First-principles data

[VASP (PBE)] As in the Si(001) surface at a strain of −4% and Al chemical potential Δμ = −0.33 eV: E_surf = 1.20 J/m2, Δμ at which the surface clears = -0.403 eV, distance in μ from phase coexistence = 0.073 eV, segregation energy E_seg = -1.45 eV